DFT results

Crystal, Space group, Case, Method, Remark, Result
C₂Cl₂FNS, "P2₁2₁2₁, #19", under biaxial strain of +1.2% in the (001) plane, rVV10, -, strain-induced change in total energy 0.263 meV/atom; mean in-plane stress σ∥ (positive = tensile) 0.163 GPa
Cr₃Rh₇, "C2/m, #12", at the lattice parameters of Cr₃Pt₇, r2SCAN, doubtful, ⟨dNN⟩ 2.694 Å; mean Rh-site bond distance (CN = 12) 2.754 Å